Calculated properties

a mean-field microkinetic model on RPBE//rev-vdW-DF2 (worse than guessing on published processes) predicts that thermal ALD of Ru on Ru(101̄1) using Ru(Me-amd)2(CO)₂ and O₃ (doses: 10 Pa for 2 s then 100 Pa for 10 s, with 5 s purges, Me-amd: N,N'-dimethylacetamidinate) (remark: this model missed its lab check; the precursor already loosens a ligand as it lands; the model has no sink for the precursor's carbon, so any that stays limits growth; saturation is unsure, as dense layers rebuild the surface; etching; that may be false, as this functional puts deposition too far uphill; etching may be this functional's error) has a net Ru atom uptake per ALD cycle at 400 °C of -0.22 atoms/nm².